{"formula": "Zr4InGaN2", "sg": "P-6m2", "xc": "r2SCAN", "remark": "metallic, and in good metals electrons carry most of the heat", "bulk over shear modulus": 1.59, "longitudinal sound speed [km/s]": 6.21, "transverse sound speed [km/s]": 3.63, "mean sound speed [km/s]": 4.03, "Debye temperature [K]": 469, "minimum lattice thermal conductivity [W/(m K)]": 1.1}
{"formula": "Y5Co2Te2", "sg": "Cmcm", "xc": "r2SCAN+rVV10", "remark": "metallic, and in good metals electrons carry most of the heat", "bulk over shear modulus": 1.74, "longitudinal sound speed [km/s]": 4.38, "transverse sound speed [km/s]": 2.50, "mean sound speed [km/s]": 2.78, "Debye temperature [K]": 283, "minimum lattice thermal conductivity [W/(m K)]": 0.61}
{"formula": "C4H12N2O10P2V2", "sg": "P21/c", "xc": "r2SCAN+U+rVV10", "bulk over shear modulus": 2.25, "longitudinal sound speed [km/s]": 5.69, "transverse sound speed [km/s]": 3.00, "mean sound speed [km/s]": 3.36, "Debye temperature [K]": 483, "minimum lattice thermal conductivity [W/(m K)]": 1.5}
{"formula": "SrZn3Sb3", "sg": "R-3", "xc": "r2SCAN+rVV10", "remark": "metallic, and in good metals electrons carry most of the heat", "bulk over shear modulus": 2.73, "longitudinal sound speed [km/s]": 3.17, "transverse sound speed [km/s]": 1.57, "mean sound speed [km/s]": 1.76, "Debye temperature [K]": 174, "minimum lattice thermal conductivity [W/(m K)]": 0.39}
{"formula": "CrGeIrO6", "sg": "P42nm", "xc": "r2SCAN+U", "bulk over shear modulus": 1.97, "longitudinal sound speed [km/s]": 7.41, "transverse sound speed [km/s]": 4.07, "mean sound speed [km/s]": 4.54, "Debye temperature [K]": 628, "minimum lattice thermal conductivity [W/(m K)]": 1.9}
{"formula": "MgMnF6", "sg": "R-3", "xc": "r2SCAN+U", "bulk over shear modulus": 0.85, "longitudinal sound speed [km/s]": 4.93, "transverse sound speed [km/s]": 3.33, "mean sound speed [km/s]": 3.64, "Debye temperature [K]": 477, "minimum lattice thermal conductivity [W/(m K)]": 1.3}
{"formula": "NaFeAlH6", "sg": "P312", "xc": "r2SCAN", "bulk over shear modulus": 1.83, "longitudinal sound speed [km/s]": 6.19, "transverse sound speed [km/s]": 3.48, "mean sound speed [km/s]": 3.87, "Debye temperature [K]": 557, "minimum lattice thermal conductivity [W/(m K)]": 1.7}
{"formula": "LiCdMoF6", "sg": "P-31c", "xc": "r2SCAN+U", "bulk over shear modulus": 2.73, "longitudinal sound speed [km/s]": 4.76, "transverse sound speed [km/s]": 2.36, "mean sound speed [km/s]": 2.65, "Debye temperature [K]": 337, "minimum lattice thermal conductivity [W/(m K)]": 0.96}